Simulation summary

formula, case, theory, remark, result
gas-phase reaction Ca(OtBu)2 → Ca(OtBu) + OtBu, -, a collision-limit estimate on r2SCAN-D4//PBE0-D3(BJ), not checked against measurements, log10 of an upper bound on the high-pressure rate constant in s⁻¹ (200 °C) -24.6; log10 of an upper bound on the high-pressure rate constant in s⁻¹ (300 °C) -17.1; log10 of an upper bound on the high-pressure rate constant in s⁻¹ (400 °C) -11.8
gaseous MoCp2(OMe), name: bis(cyclopentadienyl)(methoxo)molybdenum, ωB97M-V//ωB97X-D3(BJ), -, Mo 4d share of the orbital emptied by vertical ionization 79 %; C 2p share of the orbital emptied by vertical ionization 14 %; root-mean-square radius of the orbital emptied by vertical ionization 1.5 Å